HISS predicts that a complex of one oxygen vacancy and 2 fluorine atoms near the interface of orthorhombic-phase HfO₂(100) on amorphous SiO₂ (0.7 Å into the orthorhombic HfO2 from interface 1) (remark: one site in one model; a lower state of another sort isn't counted; includes a wider rearrangement of the stack; not checked against measurements) has a binding energy against dissociation into 2 free F atoms (positive = bound), with charge +2 conserved of 6.22 eV, a binding energy (positive if bound) relative to 2 free F atoms (Fermi level at the VBM of orthorhombic HfO2) of 6.22 eV and a binding energy (positive if bound) relative to 2 free F atoms (Fermi level at mid-gap of orthorhombic HfO2) of 8.40 eV.
HSE06 gives a (V_O + 2F) defect near the interface of Si₄O₅N₂ with the Si(001) substrate (0.6 Å into the Si from interface 2) (remark: one site in one model; a nearby site is lower; a lower state of another sort isn't counted; not checked against measurements) a binding energy against dissociation into 2 free F atoms (positive = bound), with charge 0 conserved of 8.88 eV, a dissociation energy into 2 free F atoms, Fermi level at the VBM of Si of 8.88 eV, an E_b relative to 2 isolated F atoms (E_b > 0 if bound), E_F at midgap of Si of 8.88 eV and a binding energy relative to 2 free F atoms (positive if bound), Fermi level at the CBM of Si of 8.88 eV.
r²SCAN predicts that the V_N + 2F defect close to the SiO₂/GaN(1-100) interface (0.5 Å into the GaN from interface 1) (remark: one site in one model; includes a wider rearrangement of the stack; not checked against measurements) has a binding energy against dissociation into 2 free F atoms (positive = bound), with charge +1 conserved of 10.28 eV and a binding energy relative to 2 free F atoms (positive if bound), Fermi level at mid-gap of GaN of 10.28 eV.